Simulation summary

According to optPBE-vdW, HfZr2Hg3 (I4/mmm) (remark: doubtful: it includes the strain energy of another functional's geometry) has a formation energy per atom of -0.05 eV per atom.

According to RPA@r2SCAN, Ru2PdSi2 (P4/mbm) has a formation energy per atom of -0.44 eV per atom.

According to rev-vdW-DF2, AgH4WNO4 (I-4) has a formation energy per atom of -1.04 eV per atom.

At the DFT-PBEsol level, KLiSn4Br10 (I422) shows a formation energy per atom of -1.10 eV per atom.

At the DFT (LDA) level, In3Ga3Sb2As4 (P3m1) shows a formation energy per atom of -0.14 eV per atom.

At the DFT (r2SCAN) level, MoVSi (Pnma) shows a formation energy per atom of -0.45 eV per atom.

At the PET-OMat-S (machine-learned potential) level, W2MoAl7Co (Cm) shows a formation energy per atom of -0.16 eV per atom.

According to LAK, SnHg5S6 (P2/m) (remark: doubtful: it includes the strain energy of another functional's geometry) has a formation energy per atom of 0.02 eV per atom.

According to DFT-PBEsol, Co4Si (I4/m) (FM state) has a formation energy per atom of -0.26 eV per atom.

According to DFT (r2SCAN), Sr3WSe6 (C2/m) has a formation energy per atom of -1.32 eV per atom.

According to DFT (r2SCAN), Hf4RuAlC2 (P-6m2) has a formation energy per atom of -0.74 eV per atom.

At the AM05 level, Pd3CuSn2Sb6 (R-3) (remark: doubtful: it includes the strain energy of another functional's geometry) shows a formation energy per atom of -0.22 eV per atom.

At the DFT-PBEsol level, La4ZnAg2Ga (R-3m) (R-3m order with 50% unlike pairs) shows a formation energy per atom of -0.33 eV per atom.

At the DFT (LDA) level, lithium superoxide (P42/mnm) shows a formation energy per atom of -1.01 eV per atom.

At the hybrid DFT (HSE06) level, Sc2CoGa (P4/mmm) (remark: doubtful: it includes the strain energy of another functional's geometry) shows a formation energy per atom of -0.63 eV per atom.

According to DFT-PBEsol, Ca3Cu7MgZn (R-3m) (R-3m ordered phase, 100% dissimilar pairs) has a formation energy per atom of -0.11 eV per atom.

At the DFT (LDA) level, Mg2NiS4 (Imma) shows a formation energy per atom of -0.92 eV per atom.

At the DFT-PBEsol level, Hf2MnFeIr2Al2 (P-4m2) shows a formation energy per atom of -0.70 eV per atom.

According to SOGGA11, Fe5Ni6Ge (Immm) (remark: doubtful: it includes the strain energy of another functional's geometry) has a formation energy per atom of -0.06 eV per atom.

At the SevenNet-l3i5 (machine-learned potential) level, Y2FePt3Si4 (P-4m2) shows a formation energy per atom of -1.01 eV per atom.

According to PBEsol+D3(BJ), LiGaS2 (I-42d) (remark: doubtful: it includes the strain energy of another functional's geometry) has a formation energy per atom of -1.13 eV per atom.

In experiments on PtTe2 (P-3m1), the formation enthalpy is -14 kcal/mol (298 K). At the SCAN level, platinum ditelluride (P63mc) (remark: doubtful: it includes the strain energy of another functional's geometry) shows a formation energy per atom of -0.52 eV per atom.

At the DFT (r2SCAN) level, KIn3I4 (Cmmm) shows a formation energy per atom of -0.92 eV per atom.

At the RPA@r2SCAN level, LaZnGa (P63mc) (remark: doubtful: it includes the strain energy of another functional's geometry) shows a formation energy per atom of -0.58 eV per atom.

At the DFT-PBEsol level, LiAgSiSSe2 (P21) shows a formation energy per atom of -0.60 eV per atom.

According to DFT (LDA), C2H4FNS (P-1) (remark: doubtful: it includes the strain energy of another functional's geometry) has a formation energy per atom of -0.47 eV per atom.

According to HSE06+D3(BJ), TiSnTaTe6 (P3m1) has a formation energy per atom of -0.41 eV per atom.

According to PET-OMAD-S (machine-learned potential), In4GaScAs6 (Pmm2) has a formation energy per atom of -0.30 eV per atom.

At the r2SCAN+rVV10 level, Pt10SnPb (Pmmm) shows a formation energy per atom of -0.14 eV per atom.

At the DFT-PBEsol level, Ti5TaRu6 (Cmmm) shows a formation energy per atom of -0.69 eV per atom.

According to PET-OMAD-S (machine-learned potential), MgSbS2I (C2/m) has a formation energy per atom of -0.82 eV per atom.

At the WC level, Pd2In3Bi (Fmm2) (remark: doubtful: it includes the strain energy of another functional's geometry) shows a formation energy per atom of -0.37 eV per atom.